formula; system; method; remark; E_bind to an adjacent Ni vacancy (> 0 for attraction) [eV]; hopping barrier to a neighbouring vacant Ni site [eV]
B on Ni's site in amorphous Ni50Ta50; mean over sites; r2SCAN; "not checked against measurements; a learned potential made the glass; only 2 sites gave a value; sites were chosen for an easy hop of the host's atom"; 0.40; 1.38
substitutional Ag on the Ni site in amorphous Ni50Ta50; mean over sites; r2SCAN; "not checked against measurements; a learned potential made the glass; only 2 sites gave a value; sites were chosen for an easy hop of the host's atom"; 0.22; 1.43
substitutional Zr on the Ni site in amorphous Ni50Zr50; mean over sites; r2SCAN; "not checked against measurements; a learned potential made the glass; only 1 site gave a value; sites were chosen for an easy hop of the host's atom"; 0.09; 0.06